First-principles data

Q: What does r2SCAN meta-GGA give for Cu24Ti3IrMo4Se32 [Cm, No. 8] (remark: the magnetic order is undecided)?
A: The largest local moment is 0.24 μB, the μ_0M_s is 0.01 T, the magnitude of the spin polarisation P at the Fermi energy is 88 % and the energy of the lowest non-ferromagnetic order relative to the ferromagnetic state is 0.0 meV per magnetic atom.

Q: What does r2SCAN meta-GGA give for Ca4Zr3IrV8O32 [C2, No. 5] (remark: the magnetic order is undecided)?
A: The largest local moment is 0.48 μB, the μ_0M_s is 0.02 T and the energy of the lowest non-ferromagnetic order relative to the ferromagnetic state is 0.0 meV per magnetic atom.

Task: estimate the r²SCAN+U result for CsNiAsO4 [R-3].
Answer: largest local moment 1.72 μB, μ_0M_s 0.00 T and energy of the lowest non-ferromagnetic order relative to the ferromagnetic state -5 meV per magnetic atom

Task: estimate the r2SCAN meta-GGA result for CsGdMo2O8 [Pccm, No. 49] (remark: the magnetic order is undecided).
Answer: largest local moment 6.88 μB, μ_0M_s 0.00 T and energy of the lowest non-ferromagnetic order relative to the ferromagnetic state 0.0 meV per magnetic atom

Q: What does r2SCAN meta-GGA give for LiNi2F5 [Cmcm]?
A: The largest local moment is 1.70 μB, the μ_0M_s is 0.00 T and the energy of the lowest non-ferromagnetic order relative to the ferromagnetic state is -19 meV per magnetic atom.

Q: What does HSE06 hybrid DFT give for Bi4SbSi5O18 [Pm, No. 6] (remark: the magnetic order is undecided)?
A: The largest local moment is 0.20 μB, the μ_0M_s is 0.03 T and the energy of the lowest non-ferromagnetic order relative to the ferromagnetic state is 0.0 meV per magnetic atom.

Q: What does revTPSS give for Ti4CrC5 [R-3m, No. 166]?
A: The largest local moment is 1.14 μB, the μ_0M_s is 0.00 T, the magnitude of the spin polarisation P at the Fermi energy is 0.00 % and the energy of the lowest non-ferromagnetic order relative to the ferromagnetic state is -30 meV per magnetic atom.

Task: estimate the r2SCAN meta-GGA result for η-Zr4Cu2O.
Answer: largest local moment 0.14 μB, μ_0M_s 0.12 T, magnitude of the spin polarisation P at the Fermi energy 14 % and energy of the lowest non-ferromagnetic order relative to the ferromagnetic state 15 meV per magnetic atom